Simulation summary

According to HSE06 hybrid DFT, thortveitite-type zinc pyrovanadate has a minimum first-shell distance around Zn of 2.000 angstrom and a maximum first-shell Zn–neighbour separation r_max of 2.507 angstrom.
According to HSE06 hybrid DFT, Zn4SeTe2S in Cm has a minimum first-shell distance around Zn of 2.363 angstrom and a maximum first-shell Zn–neighbour separation r_max of 2.661 angstrom.